{"compound": "bare α-quartz SiO2(0001), closed by siloxane bridges", "system": "reaction H2 → H* + H* (dissociative adsorption), 1.44 nm² cell", "method": "HSE06-D3(BJ)//r²SCAN+rVV10 with a ωB97M-V cluster correction", "remark": "r2SCAN+rVV10 missed its lab check on barriers; another bond may react more easily; may be largely strain", "E(TS) − E(adsorbed reactants) [eV]": 3.20, "transition state energy ETS referenced to the non-interacting reactants [eV]": 3.15, "energy barrier in the reverse direction [eV]": 0.71}